First-principles data

## SrCaV4O8 [C2]
r2SCAN+U results
E_form: -2.76 eV per atom

## In2BrCl2 [P4/mmm]
r2SCAN+rVV10 results
E_form: -0.95 eV per atom

## TiSeO4 [Pna21]
r2SCAN+rVV10 results
E_form: -1.85 eV per atom

## Ba4Mg2B3C9O15N9 [R3]
HSE06 hybrid DFT results
E_form: -1.62 eV per atom

## GaAl3N4 [R3m]
r2SCAN meta-GGA results
E_form: -1.36 eV per atom

## VOF3 [R-3]
r2SCAN meta-GGA results
E_form: -2.86 eV per atom

## SmHfZr4GeNbO16 [P2221]
r2SCAN meta-GGA results
E_form: -3.40 eV per atom

## TiSnO4 [I-4m2]
HSE06 hybrid DFT results
E_form: -2.37 eV per atom

## ZrCuSiAs-type LaZnAsO
r2SCAN meta-GGA results
E_form: -2.09 eV per atom

## Cu2Be3Te4 [Pm]
r2SCAN+rVV10 results
E_form: -0.24 eV per atom

## Be2Al2O5 [C2221]
r2SCAN meta-GGA results
E_form: -3.03 eV per atom

## COS [R3m]
HSE06+D3 results
E_form: -0.47 eV per atom